Simulation summary

Q: What does PBEsol give for Nb$_{3}$W$_{3}$Al$_{2}$ intermetallic in R32?
A: The density is 11.45 g/cm³, the mean distance to the nearest neighbour is 2.593 Å, the lattice constant a is 7.146 Å, the lattice constant c is 8.701 Å and the mean distance from the W site to its 14 nearest neighbours is 2.927 Å.